Computed values

nickel monoboride (Cmcm, #63), temperature: 1400 by PET-MAD corrected by r²SCAN, by classical dynamics -> average linear CTE (300–1400 K, MD with a DFT-corrected MLIP) 13.9 ×10⁻⁶ K⁻¹